DFT results

Compound	Space group	System	Theory	Result
Nb2V4InSn	P4/mmm, tetragonal	(211) surface plane	r²SCAN	work function Φ 3.9 eV
InTaO	P4mm, tetragonal	-	PET-MAD, harmonic, on a structure that the potential relaxed and DFT didn't	minimum optical mode frequency at Γ from a machine-learning force field (MLFF, imaginary modes negative) -18 1/cm; highest zone-centre mode wavenumber from an ML force field neglecting LO/TO splitting 577 1/cm; phonon ω_min over cell-doubling q (ML potential, < 0 if imaginary) -165 1/cm; largest imaginary phonon frequency from a machine-learning potential (given as negative, 0 if none) -165 1/cm; MLIP maximum phonon frequency 604 1/cm
Be5CN2	R-3m	(0001) surface	r²SCAN	VBM depth below vacuum 3.7 eV
LiBe2AlO4	R-3m, rhombohedral	-	r²SCANh	magnetic moment per atom 0.0 μ_B/atom